Simulation summary

r²SCAN gives monoclinic Rh2Zn (C2/m, #12) an unscreened Drude plasma energy of 4.22 eV, a lowest bare plasma energy over all polarisations of 2.77 eV, a lowest plasmon energy ħω_pl of 22.50 eV, a negative of the ratio of the real to the imaginary part of the permittivity at 633 nm of 0.35, a solar absorptance at zero transmittance of 31 % and a T_vis of a 10 nm film of 14 %.
r²SCAN gives monoclinic CaLa2RuC4 (C2/m, #12) an unscreened Drude plasma energy of 2.79 eV, a lowest bare plasma energy over all polarisations of 2.05 eV, a lowest plasmon energy ħω_pl of 10.69 eV, a negative of the ratio of the real to the imaginary part of the permittivity at 633 nm of 0.04, a solar absorptance at zero transmittance of 53 % and a T_vis of a 10 nm film of 40 %.